Compound & Symmetry & System & Theory & Remark & Result \\
\hline
Zn3HgCd2Se6 & P3m1, no. 156 & Sb_Cd defect (site 2 of 2), with 12.5% antimony & DFT-r2SCAN & doubtful: the moment doesn't fit the electron count, so bands are partly filled on this k-mesh & net spin moment of the cell 0.778 μB; largest spin moment on one atom 0.246 μB \\
Ga3In3AsSb5 & P3m1, no. 156 & neutral V_In defect (site 1 of 3), 36 atoms/cell & DFT-PBEsol & doubtful: the moment doesn't fit the electron count, so bands are partly filled on this k-mesh & net spin moment of the cell 0.555 μB; largest spin moment on one atom 0.064 μB \\
HgZn4Te5 & Cm & B substituting for Zn (site 2 of 4), 1 in 12 & DFT-HSE06 & doubtful: a missing or small moment may come from starting with too little spin, or none & net spin moment of the cell 0.000 μB; largest spin moment on one atom 0.000 μB \\
ordered InP0.4Sb0.6 & Cm, no. 8 & Sn_In defect (site 3 of 5), on 1 of 15 sublattice sites & optPBE-vdW & doubtful & net spin moment of the cell 0.106 μB; largest spin moment on one atom 0.014 μB \\
SnSr2O4 & P42/ncm, no. 138 & P_Sn defect, on 1 of 4 sublattice sites & r2SCAN+D3(BJ) & doubtful & net spin moment of the cell 0.374 μB; largest spin moment on one atom 0.076 μB \\
MgS & P42/mnm & As substituting for S, 1 in 16 & LMBJ & - & net spin moment of the cell 1 μB; largest spin moment on one atom 0.376 μB \\
HfS3 & P21/m, no. 11 & Ge_S defect (site 3 of 3), on 1 of 24 sublattice sites & r2SCAN+D3(BJ)-ATM & - & net spin moment of the cell 2 μB; largest spin moment on one atom 0.577 μB \\
ordered Ga0.375Al0.625P0.125As0.875 & Pm, no. 6 & neutral V_As defect (site 7 of 7), 32 atoms/cell & DFT-PBEsol & doubtful: the moment doesn't fit the electron count, so bands are partly filled on this k-mesh & net spin moment of the cell 0.532 μB; largest spin moment on one atom 0.053 μB \\
RbSc5Te8 & C2/m & neutral Te vacancy (site 1 of 4), 28-atom cell & SCAN+rVV10 & doubtful: the moment doesn't fit the electron count, so bands are partly filled on this k-mesh & net spin moment of the cell 1.335 μB; largest spin moment on one atom 0.194 μB \\
GaRhSe3 & - & neutral V_Ga defect in a sheet, 20 atoms/cell & TASK & - & net spin moment of the cell 1 μB; largest spin moment on one atom 0.307 μB \\
cristobalite-type GeO2 & P41212, no. 92 & neutral V_Ge defect, 24 atoms/cell & DFT (LDA) & - & net spin moment of the cell 4 μB; largest spin moment on one atom 0.991 μB \\
Al7P3As4 & R3m, no. 160 & neutral Al_As defect (site 2 of 4), 56 atoms/cell & DFT-HSE06 & doubtful & net spin moment of the cell 0.500 μB; largest spin moment on one atom 0.092 μB \\
IrMnZr & C2/m, no. 12 & Ti_Mn defect, on 1 of 12 sublattice sites & DFT-HSE06 & doubtful & net spin moment of the cell 1.779 μB \\
Ga2Zn3Se6 & R3, no. 146 & neutral V_Ga defect (site 1 of 2), 44 atoms/cell & DFT-PBEsol & doubtful: the moment doesn't fit the electron count, so bands are partly filled on this k-mesh & net spin moment of the cell 2.204 μB; largest spin moment on one atom 0.277 μB \\
YScO2 & R-3m & neutral O interstitial, 28-atom cell & DFT (LDA) & - & net spin moment of the cell 0.004 μB; largest spin moment on one atom 0.000 μB \\
herzenbergite (SnS) & - & Co_Sn defect, on 1 of 16 sublattice sites & AM05 & - & net spin moment of the cell 3 μB; largest spin moment on one atom 2.201 μB \\